We ran DFT (r2SCAN) on PtCu7 [Fm-3m] and found that its centroid of the Pt-projected phonon DOS is 128 cm-1 and its centroid of the Cu-projected phonon DOS is 168 cm-1.
We ran r2SCAN+rVV10 on Cs2 S10 Sb2 Sn3 [P2₁/c] and found that its centroid of the Cs-projected phonon DOS is 56 cm-1, its centroid of the Sn-projected phonon DOS is 136 cm-1, its centroid of the Sb-projected phonon DOS is 118 cm-1 and its centroid of the S-projected phonon DOS is 225 cm-1.
When Ca4 O6 Pt1 [R3̄c] is calculated with DFT (r2SCAN), the centroid of the Ca-projected phonon DOS is 220 cm-1, the centroid of the Pt-projected phonon DOS is 199 cm-1 and the centroid of the O-projected phonon DOS is 399 cm-1.
When 2-MnP₄ is calculated with DFT (r2SCAN), the centroid of the Mn-projected phonon DOS is 312 cm-1 and the centroid of the P-projected phonon DOS is 350 cm-1.
We ran DFT (r2SCAN) on C1 O7 Si1 Y2 [P1̄] and found that its centroid of the Y-projected phonon DOS is 186 cm-1, its centroid of the Si-projected phonon DOS is 593 cm-1, its centroid of the C-projected phonon DOS is 1017 cm-1 and its centroid of the O-projected phonon DOS is 505 cm-1.
We ran DFT (r2SCAN) on CuPdP2O7 [C2/c] and found that its centroid of the Cu-projected phonon DOS is 202 cm-1, its centroid of the Pd-projected phonon DOS is 189 cm-1, its centroid of the P-projected phonon DOS is 629 cm-1 and its centroid of the O-projected phonon DOS is 534 cm-1.
We ran r2SCAN+U on βI-Li₂CoSiO₄ and found that its centroid of the Li-projected phonon DOS is 421 cm-1, its centroid of the Co-projected phonon DOS is 210 cm-1, its centroid of the Si-projected phonon DOS is 580 cm-1 and its centroid of the O-projected phonon DOS is 493 cm-1.
We ran DFT (r2SCAN) on B16 Co5 [Pmma] and found that its centroid of the Co-projected phonon DOS is 248 cm-1 and its centroid of the B-projected phonon DOS is 637 cm-1.